AgLaO (P4/nmm), Mn$_\text{Ag}$, substituted fraction x = 1/8
functional: OFR2
remark: doubtful: the moment doesn't fit the electron count, so bands are partly filled on this k-mesh
net spin magnetization integrated over the cell: 4.444 μB
maximum local spin moment: 4.158 μB

TlCsBr$_{4}$ (P2$_{1}$2$_{1}$2$_{1}$), Se$_\text{Br}$ (site 1 of 4), x_Se = 6.25%
functional: r²SCAN
remark: doubtful
net spin magnetization integrated over the cell: 0.333 μB
maximum local spin moment: 0.178 μB

AlSb, Ni$_\text{Al}$, substituted fraction x = 1/27
functional: LDA
remark: doubtful: the moment doesn't fit the electron count, so bands are partly filled on this k-mesh
net spin magnetization integrated over the cell: 1.25 μB
maximum local spin moment: 0.534 μB

Rh2O3(II)-type Fe$_{2}$O$_{3}$ (Pbcn), C$_\text{O}$ (site 1 of 2), substituted fraction x = 1/24
functional: r2SCAN+rVV10
remark: doubtful: the run may have ended in a false, metastable or unconverged electronic or spin state
net spin magnetization integrated over the cell: 67.99 μB

cubic CaSiO3 perovskite (Pm-3m), Co substituting for Ca, 12.5% Co
functional: r2SCAN+rVV10
net spin magnetization integrated over the cell: 3 μB

AgC$_{4}$N$_{3}$ (Ima2), Ge$_\text{N}$ (site 1 of 2), substituted fraction x = 1/12
functional: LDA
remark: doubtful
net spin magnetization integrated over the cell: 0.338 μB
maximum local spin moment: 0.056 μB

Pt$_{3}$MnO$_{8}$, Sb$_\text{Pt}$ in a sheet, substituted fraction x = 1/9
functional: HSE06
net spin magnetization integrated over the cell: 10 μB

Na2MnTeO6 (R3), Cr substituting for Mn, 1 in 4
functional: PBEsol
net spin magnetization integrated over the cell: 11 μB
maximum local spin moment: 2.495 μB

VCaRbCl$_{6}$ (P312), neutral vanadium self-interstitial, cell size N$_{atoms}$ = 27
functional: Hartree-Fock
net spin magnetization integrated over the cell: 11 μB
maximum local spin moment: 2.778 μB

orthorhombic perovskite NbKO$_{3}$, N$_\text{O}$ (5-fold site), substituted fraction x = 1/24
functional: r2SCAN+D3(BJ)-ATM
net spin magnetization integrated over the cell: 1 μB
maximum local spin moment: 0.669 μB

FeIn$_{7}$Se$_{8}$ (Cm), distant dopant pair
functional: HISS
net spin magnetization integrated over the cell: 8 μB
maximum local spin moment: 3.730 μB

Ga$_{6}$InP$_{7}$ (P1), neutral V$_\text{Ga}$ (site 2 of 3), cell size N$_{atoms}$ = 28
functional: PBEsol+D3
remark: doubtful
net spin magnetization integrated over the cell: 0.372 μB
maximum local spin moment: 0.140 μB

chalcopyrite ZnSiAs$_{2}$, Ir$_\text{Si}$, substituted fraction x = 1/8
functional: PBEsol
remark: doubtful: the moment doesn't fit the electron count, so bands are partly filled on this k-mesh
net spin magnetization integrated over the cell: 0.774 μB
maximum local spin moment: 0.214 μB

Co4NiCu (P3m1)
functional: PBEsol
net spin magnetization integrated over the cell: 42.31 μB
maximum local spin moment: 1.669 μB

SnAu$_{4}$Sr (F-43m), Ni$_\text{Au}$, substituted fraction x = 1/16
functional: r2SCAN+rVV10
net spin magnetization integrated over the cell: 1.085 μB
maximum local spin moment: 0.740 μB

YTl2InBr6 (R3), Cd substituting for Tl (site 2 of 2), 1 in 6
functional: PBEsol
net spin magnetization integrated over the cell: 1 μB
maximum local spin moment: 0.430 μB